Simulation summary

With transition-state theory on r2SCAN+rVV10, we obtain for a Rh monomer on Cu(100) (remark: this method missed its lab check on barriers; the prefactor is assumed, and may be tenfold off) a surface exchange rate per path for the adatom at 25 °C of 0.11 s⁻¹, a surface exchange rate per path for the adatom at 100 °C of 58 s⁻¹, a surface exchange rate per path for the adatom at 250 °C of 75000 s⁻¹ and a surface exchange rate per path for the adatom at 400 °C of 4e+06 s⁻¹.